DFT results

r2SCAN meta-GGA run on La2Zn3Si6 (Cmcm) finished: electrons per atom (filled shells, La 5d) = 2.5, band centre from the Fermi level (filled shells, La 5d) = -3.12 eV, electrons per atom (filled shells, La 4f) = 0.2, band centre from the Fermi level (filled shells, La 4f) = -1.83 eV, electrons per atom (filled shells, Zn 3d) = 9.9, band centre from the Fermi level (filled shells, Zn 3d) = -7.92 eV
r2SCAN meta-GGA run on rhombohedral LiBi(CO3)2 (R-3) finished: electrons per atom (filled shells, O 2p) = 4.8, band centre from the valence band top (filled shells, O 2p) = -3.51 eV